Within HSE06@PBE, In3GaSe2S2 in P3m1 (+1.5% biaxial strain in the (0001) plane) is found to have a theoretical smallest valence-to-conduction band gap at the same k-point of 0.581 eV.